First-principles data

Crystal & Space group & Case & Method & Remark & Result \\
\hline
amorphous In-Ga-Zn-O (In:Ga:Zn = 2:3:1) & - & O atom (of a hydroxyl; neighbours Ga at 1.90 Å (which has 5 O), In at 2.09 Å (6 O); H at 0.983 Å; 0.98 Å from the defect) at interstitial H (charge +1; as a hydroxyl; nearest metals Ga at 2.5 Å, Ga at 2.6 Å, Ga at 2.6 Å, Zn at 2.7 Å and In at 2.8 Å), 1 eV broadening, energy scale calibrated to ZnO's measured peak & LAK with a full core hole on r²SCAN geometries & such values missed their lab check; a learned potential made the glass & X-ray absorption onset E_onset at the O K edge (0.25 Mb criterion) 533.75 eV; centre of gravity of the oxygen K-edge X-ray absorption spectrum over 528–548 eV 539.97 eV; location of the 1st of 2 maxima in the O K-edge absorption cross-section 535.2 eV; energy of the 2nd of 2 peaks in the O K-edge XANES 538.4 eV \\
the reaction CH3OH* + O* → CH3O* + OH* on Ru(0001) precovered with 9.8 O per nm² & - & 1.02 nm² cell & harmonic transition-state theory on rev-vdW-DF2 & this method missed its lab check on clean surfaces' barriers & common logarithm of the rate constant of the forward reaction in s⁻¹ per site, at 200 °C and unit coverages 9.9; common logarithm of the rate constant of the forward reaction in s⁻¹ per site, at 300 °C and unit coverages 10.4; common logarithm of the rate constant of the forward reaction in s⁻¹ per site, at 400 °C and unit coverages 10.7; log10 of the backward rate constant in site⁻¹ s⁻¹ at 300 °C and unit coverages 11.9 \\
reaction HiPr-amd* → iPr-amd* + H* on Ni/Si-terminated NiSi(010) (axes b < a < c) & - & HiPr-amd: N,N'-diisopropylacetamidine, iPr-amd: N,N'-diisopropylacetamidinate & harmonic transition-state theory on rev-vdW-DF2 & this method missed its lab check on barriers & log10(k_1/s⁻¹), forward step, T = 200 °C 3.9; log10(k_1/s⁻¹), forward step, T = 300 °C 5.5; log10(k_1/s⁻¹), forward step, T = 400 °C 6.6; log10 of the backward rate constant in site⁻¹ s⁻¹ at 300 °C and unit coverages 0.7; log10 of the probability of reaction per surface impingement from the gas at 300 °C 0.0 \\
quartz (SiO₂) & P3₂21 & complex formed by S at the O position and P at the Si position, in its lowest form at each charge & r²SCAN & not checked against measurements & P_min (q = +1, E_F at VBM), lowest principal value of the elastic dipole tensor P_ij (P > 0 for expansion) -1.6 eV; elastic dipole tensor, middle principal component, q = +1, E_F at VBM, positive if the defect expands the lattice 1.3 eV; maximum eigenvalue of the elastic dipole tensor P_ij for q = +1 and E_F = E_VBM (positive = expansive) 7.2 eV \\